crystal & case & method & remark & activation energy for permeation, from the gas phase to the top of the easiest path through the glass (median of 5 cells) [eV] & median diffusion activation energy E$_{D}$ (5 cells, maximum along the most favourable pathway through the glass, measured from the most stable site) [eV] \\
\hline
a-GeSe$_{2}$ & one triplet O2 molecule & PBE0-D3(BJ) on r2SCAN+rVV10 geometries & not checked against measurements; a learned potential made the glass; the search can miss sites where the gas takes an electron or reacts; in some cells the top is approximate, as no saddle converged & 0.52 & 0.70 \\